HfCoZn (Cmcm, #63) | r²SCAN | theoretical VBM–CBM gap: 0.00 eV
RbTi3Te5 (P6/mmm, #191) | r²SCAN+rVV10 | theoretical VBM–CBM gap: 0.00 eV